Computed values

* amorphous SiO2 with 4.1×10¹⁴ OH/cm², reaction O-H* + HfCl4 → O-HfCl3* + HCl at a full inhibitor layer of trimethoxy(propyl)silane (bound by Si(nPr)(OMe)3 + H* → SiC5H13O2* + CH4O; 2.8 per nm²), less one molecule per cell,, 1.45 nm² supercell, gas pressure 10 Pa: transition-state theory on rev-vdW-DF2//r2SCAN+rVV10 (remark: not checked against measurements; an unconfirmed saddle; one patch of a glass that a learned potential made; the separated products may be too high; the slab has a lower form; with estimated vibrations) log10 of the net rate per site in s⁻¹, ignoring competing reactions (150 °C) 4.2, log10 of the net rate per site in s⁻¹, ignoring competing reactions (250 °C) 4.1, log10 of the net rate per site in s⁻¹, ignoring competing reactions (350 °C) 4.0